[transition-state theory on r2SCAN+rVV10] a-Si3N4 surface bearing 4.3 NH2 groups and 4.3 NH groups per nm², reaction N-H* + AlEt3 → N-AlEt2* + C2H6 (AlEt3 = triethylaluminium), at a gas pressure of 10 Pa, in a 1.16 nm² simulation cell (remark: this method missed its lab check on sticking probabilities; its edge-sharing tetrahedra may be unusually reactive; one patch of a glass that a learned potential made; the slab has a lower form): Arrhenius activation energy E_a with the adsorbed state as initial state, T = 250 °C = 0.86 eV, lg(A/s⁻¹) for the forward reaction of the adsorbed reactant, T = 250 °C = 12.3, base-10 logarithm of the unimolecular rate constant from the adsorbed state in s⁻¹ at 250 °C = 4.0, log10 of the reverse rate constant in s⁻¹ at 250 °C = 1.9, log10 of the reaction probability per impingement at T = 250 °C = -0.1
[transition-state theory on r2SCAN+rVV10] amorphous Al2O3 with 7.2 OH per nm², reaction O-H* + MoCl5 → O-MoCl4* + HCl at a full inhibitor layer of trichloro(propyl)silane (bound by Si(nPr)Cl3 + H* → SiC3H7Cl2* + HCl; 2.7 per nm²), less one molecule per cell,, 1.11 nm² cell, gas at 10 Pa (remark: not checked against measurements; one patch of a glass that a learned potential made; the slab has a lower form; with estimated vibrations): Arrhenius activation energy E_a with the adsorbed state as initial state, T = 400 °C = 1.09 eV, lg(A/s⁻¹) for the forward reaction of the adsorbed reactant, T = 400 °C = 13.2, base-10 logarithm of the unimolecular rate constant from the adsorbed state in s⁻¹ at 400 °C = 5.0, log10 of the reverse rate constant in s⁻¹ at 400 °C = 9.2, log10 of the reaction probability per impingement at T = 400 °C = -3.1
[transition-state theory on rev-vdW-DF2//r2SCAN+rVV10] clean W(110) surface, reaction MoCl5 → MoCl4* + Cl* at a full inhibitor layer of acetic acid (bound by AcOH → C2H3O2* + ½ H2; 7.4 per nm²), less one molecule per cell,, at a gas pressure of 10 Pa, in a 1.48 nm² simulation cell (remark: not checked against measurements; each molecule is taken to wait as the bound ion; the adsorbed precursor is ionized, so this holds only at about one per cell; the inhibitors move aside, over an unknown barrier; with estimated vibrations): Arrhenius activation energy E_a with the adsorbed state as initial state, T = 400 °C = 1.37 eV, base-10 logarithm of the unimolecular rate constant from the adsorbed state in s⁻¹ at 400 °C = 1.1, log₁₀ of the forward reaction rate per surface site (s⁻¹) at 400 °C, back reaction ignored = -0.3
[transition-state theory on optB88-vdW//r2SCAN+rVV10] bare Pt(111), reaction Hf(NMe2)4 → C8H23HfN4* + H* (by C-H scission; Hf(NMe2)4 = tetrakis(dimethylamido)hafnium) at a full inhibitor layer of bis(dimethylamino)dimethylsilane (bound by SiMe2(NMe2)2 → SiC6H17N2* + ½ H2; 1.2 per nm²), 1.67 nm² cell, gas at 10 Pa (remark: not checked against measurements; an unconfirmed saddle; other bonds change too; with estimated vibrations): Arrhenius activation energy E_a with the adsorbed state as initial state, T = 250 °C = 0.67 eV, base-10 logarithm of the unimolecular rate constant from the adsorbed state in s⁻¹ at 250 °C = 6.6, log10 of the reverse rate constant in s⁻¹ at 250 °C = 5.7, log10 of the reaction probability per impingement at T = 250 °C = -3.6